Within r2SCAN+D3(BJ), Al$_4$MgZnO$_8$ [#216] (remark: doubtful: it includes the strain energy of another functional's geometry) is found to have a formation energy of -3.1 eV per atom.
Measurements on GeO2 (P3121) find a formation enthalpy of -131.7 kcal/mol (quartz type). Within DFT (LDA), alpha-quartz germania [#152] (remark: doubtful: it includes the strain energy of another functional's geometry) is found to have a formation energy of -1.8 eV per atom.
Within DFT-r2SCAN, In$_3$GaSb$_4$ [#215] is found to have a formation energy of -0.2 eV per atom.
Within DFT-PBEsol, Bi$_2$MnAlO$_6$ [#146] is found to have a formation energy of -1.8 eV per atom.
TiSi3O8 [Immm] was studied in DFT-PBE (remark: doubtful: it includes the strain energy of another functional's geometry), where its formation energy equals -2.6 eV per atom.
Within PET-OMAD-S (machine-learned potential), a two-dimensional crystal of Zr$_2$Sn$_2$S$_4$Te$_3$Se is found to have a formation energy of -0.7 eV per atom.
HgSnN$_2$ [#156] was studied in DFT (LDA) (remark: doubtful: it includes the strain energy of another functional's geometry), where its formation energy equals 0.4 eV per atom.
Within LAK, ZrSc3B2C4 [Amm2] (remark: doubtful: it includes the strain energy of another functional's geometry) is found to have a formation energy of -0.7 eV per atom.
Nb$_3$SbO$_{10}$ [#8] was studied in SevenNet-0 (machine-learned potential), where its formation energy equals -2.2 eV per atom.
Within DFT-PBEsol, CdZnTe$_2$ [#156] is found to have a formation energy of -0.4 eV per atom.
Within WC, Mg$_2$CdZn$_3$O$_6$ [#157] (remark: doubtful: it includes the strain energy of another functional's geometry) is found to have a formation energy of -1.8 eV per atom.
Within PBE+SOC, sulvanite-type copper tantalum sulfide (remark: doubtful: it includes the strain energy of another functional's geometry) is found to have a formation energy of -0.6 eV per atom.